{"formula": "tetragonal ZnMnZr2", "sg": "P4/mmm, tetragonal", "xc": "DFT (r2SCAN)", "mean atoms-in-molecules (AIM) basin volume for Zr [Å3]": 17.0, "mean atoms-in-molecules (AIM) basin volume for Mn [Å3]": 20.6, "mean atoms-in-molecules (AIM) basin volume for Zn [Å3]": 20.2}
{"formula": "tetragonal BiSn4Ba3", "sg": "I4/mcm, tetragonal", "xc": "DFT (r2SCAN)", "mean atoms-in-molecules (AIM) basin volume for Ba [Å3]": 29.7, "mean atoms-in-molecules (AIM) basin volume for Sn [Å3]": 38.1, "mean atoms-in-molecules (AIM) basin volume for Bi [Å3]": 49.0}
{"formula": "orthorhombic CoLiP3O9", "sg": "P212121, orthorhombic", "xc": "r²SCAN+U", "mean atoms-in-molecules (AIM) basin volume for Li [Å3]": 3.0, "mean atoms-in-molecules (AIM) basin volume for Co [Å3]": 9.1, "mean atoms-in-molecules (AIM) basin volume for P [Å3]": 2.8, "mean atoms-in-molecules (AIM) basin volume for O [Å3]": 14.9}
{"formula": "tetragonal ReRaO4", "sg": "I41/a, tetragonal", "xc": "DFT (r2SCAN)", "mean atoms-in-molecules (AIM) basin volume for Ra [Å3]": 27.7, "mean atoms-in-molecules (AIM) basin volume for Re [Å3]": 13.5, "mean atoms-in-molecules (AIM) basin volume for O [Å3]": 16.9}
{"formula": "tetragonal ordered CuGa0.5Al0.5Te2", "sg": "I-4, tetragonal", "xc": "r²SCAN+rVV10", "mean atoms-in-molecules (AIM) basin volume for Cu [Å3]": 16.8, "mean atoms-in-molecules (AIM) basin volume for Ga [Å3]": 18.1, "mean atoms-in-molecules (AIM) basin volume for Al [Å3]": 8.7, "mean atoms-in-molecules (AIM) basin volume for Te [Å3]": 38.8}
{"formula": "cubic Zn4NbHf", "sg": "F-43m, cubic", "xc": "DFT (r2SCAN)", "mean atoms-in-molecules (AIM) basin volume for Hf [Å3]": 15.5, "mean atoms-in-molecules (AIM) basin volume for Nb [Å3]": 18.1, "mean atoms-in-molecules (AIM) basin volume for Zn [Å3]": 14.8}
{"formula": "Co5Ni", "sg": "Amm2", "xc": "DFT (r2SCAN)", "mean atoms-in-molecules (AIM) basin volume for Co [Å3]": 10.6, "mean atoms-in-molecules (AIM) basin volume for Ni [Å3]": 10.8}
{"formula": "C4H5AgN2", "sg": "P21/c", "xc": "r²SCAN+rVV10", "mean atoms-in-molecules (AIM) basin volume for Ag [Å3]": 27.4, "mean atoms-in-molecules (AIM) basin volume for C [Å3]": 8.9, "mean atoms-in-molecules (AIM) basin volume for N [Å3]": 12.8, "mean atoms-in-molecules (AIM) basin volume for H [Å3]": 5.7}